O-site vacancy in an amorphous InGaZnO4 model cooled at 3 K/ps (168-atom supercell, sample 5) was studied in DD-PBE0 (remark: a learned potential made the glass; not checked against measurements), where its long-range migration barrier from the lowest-energy site, charge state +2 equals 1.58 eV.